Computed values

interstitial H in amorphous In-Si oxide (In:Si = 14:1), 152-atom sample no. 6, Fermi level at the conduction band minimum, against ½H2 | r²SCAN (remark: a learned potential made the glass; the activation energy is too high, to judge by measurements on In-Ga-Zn oxides) | E_form,min + E_mig (long-range), charge +1 -0.39 eV